Calculated properties

Q: What does GW (G0W0@PBE) give for wurtzite AlAs [P6₃mc, #186]?
A: The computed direct band gap is 2.439 eV.
Experimentally, AlAs (F-43m) has a smallest direct gap of 2.9 eV (300 K).

Task: estimate the HSE06@PBE result for cubic Br₃CsSn [Pm3̄m, #221].
Answer: computed direct band gap 0.785 eV

Task: estimate the DFT-HSE06 result for O₈SiTi₃ [C2/m, #12].
Answer: computed direct band gap 2.946 eV

Task: estimate the r²SCAN+rVV10 result for Al₈GaInP₁₀ [Cm, #8] (cell parameters taken from InGaAl₈As₁₀).
Answer: computed direct band gap 1.982 eV

Q: What does GFN1-xTB (tight binding) give for wurtzite ClCu (uniaxial strain ∥ [11̄00]: +2%)?
A: The computed direct band gap is 1.783 eV.
In experiments on unstrained ClCu (F-43m), the band gap is 3.4 eV.

Q: What does DFT-HSE06 give for a 2D sheet of HfS₃SeSn (uniaxial Δa/a_0 = +2%, with a the shortest lattice vector)?
A: The computed direct band gap is 0.859 eV.

Task: estimate the rSCAN result for HfO₆Pb₂Sn [P4/mmm, #123].
Answer: computed direct band gap 2.979 eV

Q: What does DFT-PBE give for GeN₄Si₂ [Pm, #6] (+0.75% (100) biaxial strain)?
A: The computed direct band gap is 3.475 eV.